First-principles data

| compound | space group | system | functional | result |
|---|---|---|---|---|
| wurtzite AlN | P63mc | Pt on Al's site, charge -2, spin 1/2, about C1 symmetry, nucleus: N with 3 Al at 1.80 to 1.84 Å and 1 Pt at 2.06 Å, 2.06 Å from the atom with the most spin | HSE06 | isotropic ¹⁴N hyperfine coupling a 0.09 MHz; axial ¹⁴N hyperfine coupling b (A∥ = a + 2b) 4.41 MHz; quadrupole coupling eQVzz/h of ¹⁴N 1.70 MHz; field-gradient asymmetry η 0.68; net spin on the atom (in its Voronoi cell) 0.067 electrons; net s spin on the atom (in its PAW sphere) 0.001 electrons |
| zinc-blende boron nitride | - | defect pair of a nitrogen vacancy and magnesium at the boron position, charge -1, spin 1/2, about Cs symmetry, nucleus: N with 4 B at 1.54 to 1.59 Å, 4.12 Å from the atom with the most spin, mean of 2 alike | DD-PBE0 on HSE06 geometries | isotropic ¹⁴N hyperfine coupling a 8.01 MHz; axial ¹⁴N hyperfine coupling b (A∥ = a + 2b) 1.04 MHz; quadrupole coupling eQVzz/h of ¹⁴N -0.20 MHz; net spin on the atom (in its Voronoi cell) 0.019 electrons |